Calculated properties

Compound, Space group, System, Theory, Remark, Result
BiGaIr2S6, No. 11, Bi vacancy defect, r2SCAN with HSE06 band edges, further charges may be stable, transition level (-/+) above Ev 0.17 eV; transition level (-/+) below Ec 1.48 eV; transition level (3-/-) above Ev 0.64 eV; transition level (3-/-) below Ec 1.00 eV
YZn3N3, No. 194, Zr atom occupying an Y lattice site, DFT-HSE06, -, donor level (0/+) above Ev 1.84 eV; donor ionization energy (0/+) 0.00 eV
Pr5Si2O8(SeO3)3F, No. 2, "O vacancy defect, site multiplicity 2, Wyckoff letter i, coordinates 0.35, 0.69, 0.32", DD-RSH-CAM, further charges may be stable; 4f levels left out, transition level (0/2+) above Ev 4.51 eV; transition level (0/2+) below Ec 2.67 eV
KGeH3, P21/m, As on Ge's site, r2SCAN with HSE06 band edges, -, transition level (-/+) above Ev 1.94 eV; transition level (-/+) below Ec 1.17 eV